Compound	Symmetry	Theory	Remark	Spin Hall conductivity in r2SCAN with the spin along its own flow [ħ/e S/cm]	Spin Hall conductivity in r2SCAN [ħ/e S/cm]
Nb3Si	I-4, No. 82	r²SCAN, intrinsic part, bands filled at 300 K	-	118	-235
RePt2	P-3m1, No. 164	r²SCAN, intrinsic part, bands filled at 300 K	-	353	507
HfTa2C2	Immm, No. 71	r²SCAN, intrinsic part, bands filled at 300 K	-	280	-827
PaAs	Fm-3m	r²SCAN, intrinsic part, bands filled at 300 K	-	0	-299
Ta2B	Fddd	r²SCAN, intrinsic part, bands filled at 300 K	-	98	-734
MgHf2Os	Fm-3m, No. 225	r²SCAN, intrinsic part, bands filled at 300 K	-	0	-184
W5Mo	Cmmm, No. 65	r²SCAN, intrinsic part, bands filled at 300 K	-	129	-814
MgRu2Ir3	Pmn21, No. 31	r²SCAN, intrinsic part, bands filled at 300 K	-	135	-12
Pd25Ge9	P-3, No. 147	r²SCAN, intrinsic part, bands filled at 300 K	-	35	394
Ta4CoSi	P4/nbm, No. 125	r²SCAN, intrinsic part, bands filled at 300 K	without its moments	170	-323
Pt7Al3O6	P-3m1, No. 164	r²SCAN, intrinsic part, bands filled at 300 K	-	766	683
HfBi	Cmcm, No. 63	r²SCAN, intrinsic part, bands filled at 300 K	-	163	-287
Hf2S	P63/mmc, No. 194	r²SCAN, intrinsic part, bands filled at 300 K	-	137	-129
ThPtAu	P-6m2, No. 187	r²SCAN, intrinsic part, bands filled at 300 K	-	136	310
Hf5N2	C2/c, No. 15	r²SCAN, intrinsic part, bands filled at 300 K	-	94	-193
LuW3C	P4/mmm, No. 123	r²SCAN, intrinsic part, bands filled at 300 K	-	430	-667